DFT results

TiSn₃S₄Se₄ (space group Pm), -3% uniaxial deformation along [010] by rev-vdW-DF2 => N(E) within ~0.4 eV of E_F 0.209 states/eV per atom, strain energy 6.663 meV atom⁻¹, uniaxial tensile stress (negative in compression) -2.972 GPa
AgCuIn (space group P-6m2), under an applied pressure of 9 GPa by WC => N(E) within ~0.4 eV of E_F 0.212 states/eV per atom
SnPt₄Te₁₀ (space group C2/m), under an applied pressure of 3 GPa by LDA => N(E) within ~0.4 eV of E_F 0.383 states/eV per atom
RhCo₃Ni₂Pt₆ (space group I4/mmm) by HSE06 => N(E) within ~0.4 eV of E_F 0.397 states/eV per atom, spin polarization around the Fermi energy -34.08 %, maximum local spin moment 2.523 Bohr magnetons
FePd8 (space group I4/mmm), spins ferromagnetic by PBEsol => N(E) within ~0.4 eV of E_F 1.074 states/eV per atom, spin polarization around the Fermi energy -16.07 %, maximum local spin moment 3.280 Bohr magnetons
BaFePtP₂ (space group F222) by rev-vdW-DF2 => N(E) within ~0.4 eV of E_F 0.663 states/eV per atom, maximum local spin moment 1.410 Bohr magnetons
CoCu₄Al₇ (space group Cmm2), under an applied pressure of 4 GPa by PBEsol => N(E) within ~0.4 eV of E_F 0.396 states/eV per atom
La₂YMn₄Sn₄ (space group Immm), under an applied pressure of 6 GPa by HISS (remark: not the ground state) => N(E) within ~0.4 eV of E_F 0.454 states/eV per atom, spin polarization around the Fermi energy -55.38 %, maximum local spin moment 4.435 Bohr magnetons
MnIr₃ (space group Cmcm) by HISS => N(E) within ~0.4 eV of E_F 0.543 states/eV per atom, maximum local spin moment 4.019 Bohr magnetons
VCo₆Ge₆ (space group P6/mmm), lattice parameters set to HfCo₆Ge₆ values by r2SCAN => N(E) within ~0.4 eV of E_F 0.663 states/eV per atom, spin polarization around the Fermi energy -41.85 %, maximum local spin moment 2.181 Bohr magnetons
CaNi₅AlGa (space group Cmcm) by PBEsol => N(E) within ~0.4 eV of E_F 0.660 states/eV per atom
Hf4SiC3 (space group P63/mmc) by LDA (VWN) (remark: doubtful) => N(E) within ~0.4 eV of E_F 0.199 states/eV per atom
FeZn12 (space group Im-3) by PBEsol => N(E) within ~0.4 eV of E_F 0.413 states/eV per atom, spin polarization around the Fermi energy -13.60 %, maximum local spin moment 1.637 Bohr magnetons
Y₃Sc₃Zn₂N₂ (space group R-3m) by r2SCAN => N(E) within ~0.4 eV of E_F 0.665 states/eV per atom
Ta₇Co₆ μ phase, (0001) biaxial strain, ε = -0.5% by r2SCAN => N(E) within ~0.4 eV of E_F 0.977 states/eV per atom, strain energy 1.069 meV atom⁻¹, avg. in-plane stress (+ = tension) -2.346 GPa
SrPtSbAs (space group P-1) by r2SCAN => N(E) within ~0.4 eV of E_F 0.321 states/eV per atom